Calculated properties

| Compound | Space group | Functional | Result |
|---|---|---|---|
| Pt5Fe | Amm2, no. 38 | r2SCAN meta-GGA | electron occupation of the 3d subshell per iron atom 6.4; EF-referenced center of mass of the occupied Fe 3d partial DOS -3.83 eV; electron occupation of the 5d subshell per platinum atom 9.0; EF-referenced center of mass of the occupied Pt 5d partial DOS -3.46 eV |
| Al2PdMn | P4/mmm, no. 123 | r2SCAN meta-GGA | unscreened Drude plasma energy 6.59 eV; minimum unscreened plasma energy over polarizations 6.19 eV; position of the lowest plasmon resonance 17.87 eV; solar absorptivity of the opaque material 41 %; luminous transmittance T_lum for a 10 nm thin film 39 %; width of the hyperbolic frequency range 0.00 eV |
| CuNiNb | P6/mmm, no. 191 | r2SCAN meta-GGA | electric field gradient Vzz at Nb 7.98 ×10²¹ V/m²; asymmetry parameter of the electric field gradient at Nb 0.00; magnitude of the Nb quadrupole coupling constant 61.8 MHz; highest nuclear quadrupole resonance frequency of niobium 10.3 MHz; electric field gradient Vzz at Ni 3.07 ×10²¹ V/m²; asymmetry parameter of the electric field gradient at Ni 0.00 |
| henmilite Ca2CuB2O12H12 | P-1, no. 2 | r2SCAN meta-GGA | stiffness matrix element C45 -2.2 GPa; stiffness matrix element C46 2.0 GPa; stiffness matrix element C56 -0.3 GPa |
| Pd2Pt3Cu | C2/c | r2SCAN meta-GGA | calculated electronic band gap Eg with SOC included 0.00 eV |
| ZnSrNaF6 | P312, no. 149 | r2SCAN meta-GGA | shortest Zn–F bond length 1.94 Å; shortest Na–F bond length 2.23 Å; shortest Sr–F bond length 2.43 Å |
| CrGa2Cl8 | C2/m, no. 12 | r²SCAN+U+rVV10 | E(VB) − E(VB−1) in the spin channel of the valence-band maximum 0.89 eV |
| Cs2TeS | Pnma, no. 62 | r²SCAN+rVV10 | volume 40.2 A^3/atom |
| Sc6Cu5 | Immm | r2SCAN meta-GGA | real part of the dielectric constant at a wavelength of 633 nm -3.4; imaginary permittivity ε″ at 633 nm 8.6 |
| ZnAu3Ca2Si4 | P-4m2, no. 115 | r2SCAN meta-GGA | imaginary part of the dielectric constant due to interband transitions at 3 eV 15; imaginary part of the dielectric constant due to interband transitions at 5 eV 7.5 |
| CsPbScF6 | P312 | r2SCAN meta-GGA | calculated E_gap 5.26 eV |
| CuLuCaSe2S | Cmcm, no. 63 | r2SCAN meta-GGA | formation energy per atom -1.75 eV atom⁻¹ |